First-principles data

Compound  Symmetry  System  Functional  Volume [Å³/atom]
MnSeS  P-3m1  4 + 4 superlattice  rev-vdW-DF2  19